tetragonal Y3ScAg4 (space group P4/mmm) was studied in r²SCAN, where its intensity reflection coefficient at 450 nm equals 35 %, its intensity reflection coefficient at 550 nm equals 38 %, its intensity reflection coefficient at 633 nm equals 51 % and its intensity reflection coefficient at 650 nm equals 53 %.
Within r²SCAN, rhombohedral TlNbF6 (space group R-3) is found to have a 6s-projected electron count per Tl site in the occupied bands of 2.0, an occupied Tl 6s band centre relative to the VBM of -0.94 eV, a 6p-projected electron count per Tl site in the occupied bands of 0.3, an occupied Tl 6p band centre relative to the VBM of -3.19 eV, a 4d-projected electron count per Nb site in the occupied bands of 2.2 and an occupied Nb 4d band centre relative to the VBM of -4.25 eV.
tetragonal TiNi6Ga (space group P4/mmm) was studied in r²SCAN (remark: metallic, and in good metals electrons carry most of the heat), where its bulk modulus divided by modulus of rigidity equals 2.22, its vl equals 6.21 km/s, its sound velocity vT (shear mode) equals 3.30 km/s, its vm equals 3.69 km/s, its θ_Debye equals 490 K and its minimum phonon thermal conductivity equals 1.4 W/m-K.
Within r²SCAN, trigonal La3MgAl2O9 (space group P-3m1) is found to have a net magnetization of 0.07 μ_B/atom.
Within r²SCAN, orthorhombic Co6ZnIn5 (space group Cmmm) is found to have an electronic density of states at the Fermi level N(EF) of 0.35 per eV per atom.
Within r2SCAN+rVV10, monoclinic Rb6Au3ICl2 (space group C2/m) is found to have a 3p-projected electron count per Cl site in the occupied bands of 5.8 and an occupied Cl 3p band centre relative to the VBM of -1.94 eV.
Within r2SCAN+rVV10, tetragonal AmScSb (space group P4/nmm) is found to have a mean Bader basin volume V_Bader of Am of 27.2 Å3, a mean Bader basin volume V_Bader of Sc of 15.2 Å3 and a mean Bader basin volume V_Bader of Sb of 39.7 Å3.
Within r²SCAN, orthorhombic Ba4NiZn3 (space group Pmm2) is found to have an interband ε2 at 0.5 eV of 69, an interband ε2 at 0.75 eV of 42, an interband ε2 at 1 eV of 32, an interband ε2 at 1.25 eV of 20, an interband ε2 at 1.5 eV of 15 and an interband ε2 at 2 eV of 11.